Ni2SrGe2 [I4/mmm] was studied in GGA-PBEsol, where its mean atomic volume equals 17.3 A^3/atom.